Crystal, Case, Theory, Remark, Average static electronic dipole polarizability [Å³]
gaseous AsH(OiPr)2, name: diisopropoxyarsine, ωB97M-V without VV10//ωB97X-D3(BJ), not checked against measurements, 17.2
gaseous Pt(CO)2(thf), name: dicarbonyl(tetrahydrofuran)platinum, ωB97M-V without VV10//ωB97X-D3(BJ), not checked against measurements, 17.5
gaseous Ti(OMe)4(OMe2), name: (dimethyl ether)tetramethoxotitanium, ωB97M-V without VV10//ωB97X-D3(BJ), not checked against measurements, 20.9
gaseous LaCp2(SiH3), name: bis(cyclopentadienyl)(silyl)lanthanum, ωB97M-V without VV10//ωB97X-D3(BJ), not checked against measurements, 27.8
gaseous LaCl3(PMe3), name: trichloro(trimethylphosphine)lanthanum, ωB97M-V without VV10//ωB97X-D3(BJ), not checked against measurements, 22.6
gaseous MnCp(CO)2(CNMe), name: dicarbonyl(cyclopentadienyl)(methyl isocyanide)manganese, ωB97M-V without VV10//ωB97X-D3(BJ), not checked against measurements, 21.3
gaseous YCp2Br, name: bromobis(cyclopentadienyl)yttrium, ωB97M-V without VV10//ωB97X-D3(BJ), not checked against measurements, 23.7
gaseous NbF5(PMe3), name: pentafluoro(trimethylphosphine)niobium, ωB97M-V without VV10//ωB97X-D3(BJ), not checked against measurements, 15.7